Simulation summary

Calculations on (Ta, N) co-substituted perovskite SrTiO3 (1 Ta on Ti sites and 1 N on O sites per 8 formula units) (relaxed to zero stress, lowest-energy configuration sampled, SG P1) with r2SCAN+rVV10 (remark: not checked against measurements) yield a share of O in the valence band edge of 0.63, a share of N in the valence band edge of 0.29 and a share of Ti in the conduction band edge of 0.91.

Calculations on the reaction Ti(CH3)2Cp2* → Ti(cyclo[CCHCHCHCH])(CH3)2(Cp)* + H* on Al-terminated Al3Ti(110) with harmonic transition-state theory on RPBE//rev-vdW-DF2 (remark: it probably has a faster way to split) yield a log10 of the backward rate constant in s⁻¹ (300 °C, per site at unit coverages) of 4.0 and a log10 of the reaction probability per collision from the gas (300 °C) of -19.8.

With r2SCAN+rVV10//rev-vdW-DF2, we obtain for the reaction Co(CO)2(NO)* → Co(CO)(NO)* + CO* on Co(0001) (remark: this method puts whole depositions too far uphill; a ligand is bound by another atom than usual) a reaction energy (each species adsorbed separately) of -0.21 eV.

Calculations on the gas-phase dissociation 4-MeOC6H4NH2 → C6H6NO (SMILES Nc1ccc([O])cc1) + CH3 (parent molecule: 4-methoxyaniline) with PBE0-D3(BJ)//ωB97X-D3(BJ) (remark: not checked against measurements) yield a bond dissociation energy at 0 K of 2.30 eV.

With ωB97X-D3(BJ), we obtain for gaseous GaCl3(CO)⁺ (doublet, cation of: carbonyltrichlorogallium) a highest Hirshfeld spin population on one Cl atom of 0.50 and a Hirshfeld spin population on the carbonyl ligand of 0.00.

With r2SCAN + a Boltzmann size-effect model, we obtain for ordered Mg0.5Cd0.5Ag (Fm-3m, no. 225) ((001) surface orientation, in-plane transport direction orthogonal to [110], no grain boundaries, purely diffuse surface scattering) (remark: not checked against measurements; its bulk resistivity comes from a calculation that missed its lab check) a thin-film resistivity at 295 K (5 nm thick) of 13.3 μΩ cm, a thin-film resistivity at 295 K (10 nm thick) of 9.18 μΩ cm and a thin-film resistivity at 295 K (20 nm thick) of 6.86 μΩ cm.

Calculations on a phosphorus–gallium divacancy (V(P)–V(Ga)) in GaP (gallium phosphide) (charge-state-specific ground-state geometry) with HSE06 hybrid DFT (remark: not checked against measurements) yield a transition level above the valence band top at a hydrostatic volume change of -1.5% (0/-2) of 0.932 eV, a transition level above the valence band top at a hydrostatic volume change of +1.5% (0/-2) of 1.118 eV, a transition level above the valence band top at -2% biaxial strain in the (001) plane in the most favourable orientation (0/-2) of 0.740 eV, a transition level above the valence band top at +2% biaxial strain in the (001) plane in the most favourable orientation (0/-2) of 1.000 eV, a transition level above the valence band top at -1% strain under uniaxial stress along [110] in the most favourable orientation (0/-2) of 0.901 eV and a transition level above the valence band top at +1% strain under uniaxial stress along [110] in the most favourable orientation (0/-2) of 1.029 eV.

With r2SCAN+rVV10, we obtain for the reaction Si-C + NH3 → Si-NH2 + H-C of one molecule with one Si-C bond in organosilicate glass (SiCOH) with 25% of its bridges as Si-CH2-Si (Si32C16O48H32 model) (a single 1.84 Å bond, picked for its low product energy, between the attacked Si (bound to 3 O, 1 C) and the leaving C (bound to 2 H, 2 Si, angles to the bond 106°, 111°, 117°)) (remark: not checked against measurements; the glass is a bond-switching model) an energy of the molecule beside the bond before it reacts (relative to the free gas and the empty glass) of -0.46 eV.

With GGA-PBEsol, we obtain for the band of the Al-N stretch of NH2 bonded to Al (mixed with the motion of the slab's own bonds; the higher in wavenumber of 2 such; one mode per cell) on AlN(0001), with NH2 on three in four of the top Al atoms and NH3 on the rest (1.0 nm² cell) (remark: the slab has an unscreened polarization field) a mean length of the stretching bonds of 1.868 Å.

Calculations on a gallium dangling bond back-bonded to three arsenic atoms near the interface of HfO2 with the (110) surface of GaAs (1.0 Å into the GaAs from interface 1, the upper (110) face of GaAs against HfO2, total charge 0, reaction: Ga• + H2 → Ga-H + H) with RPBE (remark: one path at one site in one model; the H2 is bound to the site; the released atom ends up bonded, not free; not checked against measurements) yield an energy of the initial state relative to the neutral dangling bond alone and H2 in the gas of 0.73 eV, an energy of the transition state relative to the neutral dangling bond alone and H2 in the gas of 1.43 eV and a reaction energy from separated reactants to separated products of 1.73 eV.

With PBE0-D3(BJ)//ωB97X-D3(BJ), we obtain for an intermediate of the gas-phase ligand exchange Ru(C2H5)Cp(CO)2 + Al(CH3)3 → Ru(CH3)Cp(CO)2 + Al(C2H5)(CH3)2 (singlet, with both the old and the new bonds) (remark: not checked against measurements) an enthalpy at 298 K relative to the separated reactants of 104.9 kJ/mol.

Calculations on the gas-phase reaction SiF3(OEt) → SiF3 + OEt with a collision-limit estimate on CCSD(T)//PBE0-D3(BJ) (remark: not checked against measurements) yield a log10 of an upper bound on the high-pressure rate constant in s⁻¹ (200 °C) of -39.3, a log10 of an upper bound on the high-pressure rate constant in s⁻¹ (300 °C) of -28.9 and a log10 of an upper bound on the high-pressure rate constant in s⁻¹ (400 °C) of -21.7.